Calculated properties

r2SCAN+rVV10 gives a surface Cu atom (bonded to 9 Cu, and to Ga and I of the adsorbate; level with the adsorbate-free surface's top heavy atom) beside reacted GaI3 (split into GaI (on Cu) and 2 × I (on Cu)) on bare Cu(111) (coverage 1.14 per nm²) (remark: other products may be lower) a shortest Cu–Cu bond length of 2.49 Å, a longest Cu-Cu bond distance of 2.55 Å, a Cu–Ga bond length to the adsorbate of 2.76 Å and a Cu–I bond length to the adsorbate of 2.84 Å.